First-principles data

formula & system & functional & remark & result \\
\hline
low-cristobalite SiO2 (101) facet terminated by single silanols at 4.9/nm² & Cl atom (in Cl3Zr; bonded to Zr; accepting an H bond from O; one of 3 alike) of the adsorbed product of the step O-SiMe3* + ZrCl4 → O-ZrCl3* + SiMe3Cl (earlier: SiMe3(NMe2) binds at O-H and loses NMe2 as HNMe2), coverage 0.61 × 10¹⁴ cm⁻² & r2SCAN ΔSCF on r2SCAN+rVV10 geometries & not checked against measurements; the product may have lower forms & Cl 2p3/2 core-level shift with respect to Zr-bound Cl in gaseous ZrCl4 -1.25 eV; Cl 2p3/2 binding-energy shift excluding final-state relaxation, relative to Cl bound to Zr in gaseous ZrCl4 -0.61 eV; Cl 2p3/2 core-level shift minus its initial-state part, relative to Cl bonded to Zr in gas-phase ZrCl4 -0.64 eV \\
bare (0001) face of beta-Si3N4 & Cl atom (bonded to Si, and to Si of the surface; Cl-Si 2.28 Å, Cl-surface Si 2.28 Å) of intact adsorbed SiCl4, coverage 0.67 × 10¹⁴ cm⁻² & HSE06 ΔSCF on r2SCAN+rVV10 geometries & not checked against measurements; the surface is metastable, as it has a lower form; at best metastable, as a reacted form is lower & Cl 2p3/2 core-level shift with respect to Si-bound Cl in gaseous SiCl4 -0.59 eV \\
Si(100)-(2×1) with the dangling bond of every dimer atom saturated by one Cl & Cl atom (bonded to Si of the surface; Cl-surface Si 2.07 Å) of reacted Cl2 (split into 2 × Cl (on Si)), coverage 0.85 × 10¹⁴ cm⁻² & HSE06 ΔSCF on r2SCAN+rVV10 geometries & not checked against measurements; other products may be lower & BE(Cl 2p3/2) − BE(Cl 2p3/2, Cl bonded to Cl in Cl2 gas) -2.94 eV \\
bare CoSi2(111), ending in a Si-Co-Si trilayer & Cl atom (bonded to Hf; one of 2 alike) of intact adsorbed HfCl4, coverage 0.91 per nm² & PBEsol ΔSCF on r2SCAN+rVV10 geometries & not checked against measurements; at best metastable, as a reacted form is lower & Cl 2p3/2 binding energy shift relative to Cl bonded to Hf in gas-phase HfCl4 (work function of the adsorbate-free surface added) -2.61 eV \\
hydroxylated monoclinic HfO2 (-111) facet with 2.3 terminal OH and 2.3 μ-OH groups per nm² & Cl atom (bonded to Hf of the surface; accepting an H bond from O) of reacted SiH3Cl (split into SiH3 (on Hf and O) and Cl (on Hf)), coverage 0.76 × 10¹⁴ cm⁻² & r2SCAN ΔSCF on r2SCAN+rVV10 geometries & not checked against measurements; other products may be lower & Cl 2p3/2 core-level shift with respect to Si-bound Cl in gaseous SiH3Cl -3.47 eV; Cl 2p3/2 binding-energy shift excluding final-state relaxation, relative to Cl bound to Si in gaseous SiH3Cl -1.75 eV; Cl 2p3/2 core-level shift minus its initial-state part, relative to Cl bonded to Si in gas-phase SiH3Cl -1.72 eV \\
clean Ir(111) & Cl atom (in Cl2In; bonded to In) of reacted InCl3 (split into Cl2In (on Ir) and Cl (on Ir)), coverage 0.98 × 10¹⁴ cm⁻² & RPBE ΔSCF on r2SCAN+rVV10 geometries & not checked against measurements; other products may be lower; a charge-transfer final state, so the main line may lie higher & Cl 2p3/2 binding energy shift relative to Cl bonded to In in gas-phase InCl3 (work function of the adsorbate-free surface added) -2.54 eV \\
bare RuAl(110) surface & Cl atom (bonded to W, and to Al and 2 Ru of the surface) of intact adsorbed WCl6, coverage 1.00 × 10¹⁴ cm⁻² & RPBE ΔSCF on r2SCAN+rVV10 geometries & not checked against measurements; at best metastable, as a reacted form is lower & Cl 2p3/2 binding energy shift relative to Cl bonded to W in gas-phase WCl6 (work function of the adsorbate-free surface added) -1.56 eV \\
clean Ru(0001) & Cl atom (in BCl2; bonded to B, and to Ru of the surface; one of 2 alike) of the adsorbed product of the step BCl3 → BCl2* + Cl*, coverage 0.99 × 10¹⁴ cm⁻² & PBEsol ΔSCF on r2SCAN+rVV10 geometries & not checked against measurements; the product may have lower forms & Cl 2p3/2 binding energy shift relative to Cl bonded to B in gas-phase BCl3 (work function of the adsorbate-free surface added) -2.54 eV \\
clean Mo(110) & Cl atom (in ClMo; bonded to Mo) of reacted MoCl5 (split into ClMo (on Mo) and 4 × Cl (on Mo)), coverage 0.89 × 10¹⁴ cm⁻² & RPBE ΔSCF on r2SCAN+rVV10 geometries & not checked against measurements; other products may be lower; a charge-transfer final state, so the main line may lie higher & Cl 2p3/2 binding energy shift relative to Cl bonded to H in gas-phase HCl (work function of the adsorbate-free surface added) -4.98 eV \\
bare TiN(100) surface & Cl atom (bonded to Si, and to Ti of the surface; Cl-Si 2.47 Å, Cl-surface Ti 2.43 Å; one of 3 alike) of intact adsorbed Si2Cl6, coverage 0.86 × 10¹⁴ cm⁻² & r2SCAN ΔSCF on r2SCAN+rVV10 geometries & not checked against measurements; partly dissociated, with a bond stretched by over 18% & Cl 2p3/2 binding energy shift relative to Cl bonded to Si in gas-phase Si2Cl6 (work function of the adsorbate-free surface added) -5.27 eV; ΔBE_initial(Cl 2p3/2) vs. Cl bonded to Si in Si2Cl6(g), with Φ of the adsorbate-free surface added -2.65 eV; final-state contribution to the Cl 2p3/2 core-level shift relative to Cl bonded to Si in gas-phase Si2Cl6, with the work function of the adsorbate-free surface added -2.62 eV \\
clean α-Al2O3(0001) surface & Cl atom (bonded to Hf) of intact adsorbed HfCl4, coverage 0.73 × 10¹⁴ cm⁻² & HSE06 ΔSCF on r2SCAN+rVV10 geometries & not checked against measurements; at best metastable, as a reacted form is lower & Cl 2p3/2 core-level shift with respect to Hf-bound Cl in gaseous HfCl4 -2.84 eV \\
bare bixbyite In2O3(111) & Cl atom (in Cl3Hf; bonded to Hf; Cl-Hf 2.37 Å) of the adsorbed product of the step HfCl4 → HfCl3* + Cl*, coverage 0.56 per nm² & HSE06 ΔSCF on r2SCAN+rVV10 geometries & not checked against measurements; the product may have lower forms & Cl 2p3/2 core-level shift with respect to Hf-bound Cl in gaseous HfCl4 -3.10 eV \\
clean Cu(111) & Cl atom (bonded to 3 Cu of the surface) of the adsorbed product of the step MoCl5 → MoCl4* + Cl*, coverage 1.14 × 10¹⁴ cm⁻² & RPBE ΔSCF on r2SCAN+rVV10 geometries & not checked against measurements; the product may have lower forms & Cl 2p3/2 binding energy shift relative to Cl bonded to H in gas-phase HCl (work function of the adsorbate-free surface added) -4.43 eV \\
a-InGaZnO4 (6.9 OH/nm²) & Cl atom (in a molecule with no bond to the surface; accepting 2 H bonds from O) of intact adsorbed SiMe3Cl, coverage 0.86 × 10¹⁴ cm⁻² & PBEsol ΔSCF on r2SCAN+rVV10 geometries & not checked against measurements; one small patch, and a learned potential made the glass; the surface is metastable, as it has a lower form; partly dissociated, with a bond stretched by over 18%; at best metastable, as a reacted form is lower & Cl 2p3/2 core-electron binding energy (CEBE) shift referenced to Cl attached to Si in an isolated Si(CH3)3Cl molecule -2.86 eV \\
clean Al(111) & Cl atom (bonded to B, and to Al of the surface; one of 2 alike) of intact adsorbed BCl3, coverage 0.91 × 10¹⁴ cm⁻² & PBEsol ΔSCF on r2SCAN+rVV10 geometries & not checked against measurements & Cl 2p3/2 binding energy shift relative to Cl bonded to B in gas-phase BCl3 (work function of the adsorbate-free surface added) -3.28 eV \\
clean W(110) & Cl atom (bonded to 3 W of the surface) of the adsorbed product of the step MoCl5 → MoCl4* + Cl*, coverage 0.88 × 10¹⁴ cm⁻² & RPBE ΔSCF on r2SCAN+rVV10 geometries & not checked against measurements; the product may have lower forms & Cl 2p3/2 binding energy shift relative to Cl bonded to H in gas-phase HCl (work function of the adsorbate-free surface added) -3.15 eV \\
AlN(0001) with its top Al layer fully capped by NH2 and NH3 in a 3:1 ratio & Cl atom (bonded to Zr; accepting an H bond from N; one of 4 alike) of intact adsorbed ZrCl4, coverage 1.00 × 10¹⁴ cm⁻² & PBEsol ΔSCF on r2SCAN+rVV10 geometries & not checked against measurements; the slab has an unscreened polarization field & Cl 2p3/2 core-level shift with respect to Zr-bound Cl in gaseous ZrCl4 -4.38 eV \\
bare monoclinic ZrO2(-111) & Cl atom (bonded to Hf) of intact adsorbed HfCl4, coverage 0.75 per nm² & PBEsol ΔSCF on r2SCAN+rVV10 geometries & not checked against measurements; partly dissociated, with a bond stretched by over 18% & Cl 2p3/2 core-level shift with respect to Hf-bound Cl in gaseous HfCl4 -2.49 eV \\
clean (010)-oriented NiSi surface (Pnma convention, b shorter than a and c) & Cl atom (in ClSi; bonded to Si) of reacted SiCl2 (split into ClSi (on Ni and Si) and Cl (on Si)), coverage 0.89 × 10¹⁴ cm⁻² & RPBE ΔSCF on r2SCAN+rVV10 geometries & not checked against measurements; the thin slab distorts; the surface is metastable, as it has a lower form; other products may be lower & Cl 2p3/2 binding energy shift relative to Cl bonded to Si in gas-phase SiCl2 (work function of the adsorbate-free surface added) -2.96 eV \\
bare NiAl(110) & Cl atom (bonded to Zr, and to Al of the surface; one of 4 alike) of intact adsorbed ZrCl4, coverage 1.08 per nm² & r2SCAN ΔSCF on r2SCAN+rVV10 geometries & not checked against measurements & Cl 2p3/2 binding energy shift relative to Cl bonded to Zr in gas-phase ZrCl4 (work function of the adsorbate-free surface added) -2.43 eV; ΔBE_initial(Cl 2p3/2) vs. Cl bonded to Zr in ZrCl4(g), with Φ of the adsorbate-free surface added -0.08 eV; final-state contribution to the Cl 2p3/2 core-level shift relative to Cl bonded to Zr in gas-phase ZrCl4, with the work function of the adsorbate-free surface added -2.35 eV \\